First-principles data

InTe$_2$ (010) (Cmcm) by r2SCAN => surface formation energy 0.31 J/m2
F$_3$Mo (01$\bar{1}$2) (R$\bar{3}$c) by r2SCAN => surface formation energy 0.78 J/m2
In$_4$Se (312) (I4/m) by r2SCAN+rVV10 => surface formation energy 0.46 J/m2
W (210) (Pm$\bar{3}$n) by r2SCAN => surface formation energy 3.71 J/m2; vs experimental value: W (Im-3m): mean surface energy = 2.8 J/m² (solid-vapor surface)
Pd5B3 (I4/mcm), (001) surface by r2SCAN => surface formation energy 0.96 J/m2
argyrodite Ag$_8$GeS$_6$ (001) by r2SCAN => surface formation energy 0.41 J/m2
RhV (201) (Cmmm) by r2SCAN => surface formation energy 2.50 J/m2
BaIn$_6$Pd (001) (P4/mmm) by r2SCAN => surface formation energy 0.70 J/m2